DFT results

Within r²SCAN+rVV10, a film of TiN(100) [Fm-3m] on CoCr2O4(100) [Fd-3m] is found to have a shortest film–substrate distance of 1.83 Å and a potential step due to the interface dipole of -3.03 eV.